Simulation summary

- Cl substituting for Co at the coincidence interface of B20 CoSi(001) with Ti(0001), one solute atom per 1.15 nm², matched at 6:15 surface cells, rotated by 0°, Ti strained by 3.4% and -0.5%: DFT (r2SCAN) (remark: this method missed its lab check; an idealized interface, with no sites tried inside the Ti; the partner has distorted; r2SCAN probably overstates its magnetism; a lower, rearranged form isn't counted; the host has moments that may be an artifact; the interface was relaxed in a higher electronic state; the conductor would break within itself first) Rice-Wang change in the work of separation per solute atom (negative if embrittling) (solute on the CoSi fracture surface) -1.85 eV, change in the work of separation per area (solute on the CoSi fracture surface) -0.26 J/m²
- wet etching of the Si-N bond of Si(NH2)2-NH in ring cluster Si(NH2)2NH(SiH2NH)3 (silicon nitride model) by water, 3 further explicit waters, in pure water, associative path: LC-ωPBE-D3(BJ)/SMD//B3LYP-D4 (remark: this method missed its lab check) Gibbs energy of the fourth transition state relative to the separated reactants (Si-N breaks, 25 °C) 28.9 kJ/mol, Gibbs energy of the product complex relative to the separated reactants (25 °C) -39.9 kJ/mol